Computed values

| Crystal | Space group | Theory | Remark | Energy of mixing from Mg3Al2Se6 and Ca3Al2Se6 in the R3 structure [meV/atom] |
|---|---|---|---|---|
| Ca2MgAl2Se6 | P1 | HSE06 | doubtful: the cell and its end members may not have kept one structure | 19.66 |